First-principles data

According to r2SCAN, Zn2Ru2O5 (P-1, No. 2) has a computed energy gap of 0.54 eV.

At the HSE06 level, K3RuO3 (P4_2/mnm, No. 136) shows a computed energy gap of 3.11 eV.

At the r2SCAN level, BaV3NS4 (Pmmn, No. 59) (no spin) shows a computed energy gap of 0.00 eV.

According to r2SCAN+rVV10, Ti2SiS5 (R-3m) has a computed energy gap of 0.00 eV.